{"compound": "a free-standing (111) film of 2 cation layers cut from non-polar orthorhombic (Pbcn) Hf0.5Zr0.5O2", "system": "indexed on a 4.9 × 5.7 × 5.2 Å cell, Hf and Zr in alternate planes, bare", "method": "r2SCAN+rVV10", "remark": "not checked against measurements; it may have no barrier to the lower form; only metastable", "average bond length d_avg in cation layer 1 counted from the side where the vacuum level is higher [Å]": 2.054, "average bond length d_avg in cation layer 2 counted from the side where the vacuum level is higher [Å]": 2.077}
{"compound": "free-standing HfO₂ slab (parent phase: antipolar orthorhombic Pbca, orientation: (211), cation layers: 5)", "system": "indexed on a 10.0 × 5.2 × 5.0 Å cell, with 3 HF taken up on each face per 89 Å² cell", "method": "r2SCAN+rVV10", "remark": "not checked against measurements", "average bond length d_avg in cation layer 1 from the surface (mean of both sides of the slab) [Å]": 2.117, "average bond length d_avg in cation layer 2 from the surface (mean of both sides of the slab) [Å]": 2.132, "average bond length d_avg in cation layer 3 from the surface (mean of both sides of the slab) [Å]": 2.132}
{"compound": "β-Ga₂O₃(2̄01) slab in vacuum (6 cation layers, bulk space group C2/m)", "system": "indexed on a 12.2 × 3.0 × 5.8 Å cell, 2×1 cell, with 1 × (O replaced by 2 Cl) on each face per 45 Å² cell", "method": "r2SCAN+rVV10", "remark": "not checked against measurements", "average bond length d_avg in cation layer 1 from the surface (mean of both sides of the slab) [Å]": 1.950, "average bond length d_avg in cation layer 2 from the surface (mean of both sides of the slab) [Å]": 1.955, "average bond length d_avg in cation layer 3 from the surface (mean of both sides of the slab) [Å]": 1.933}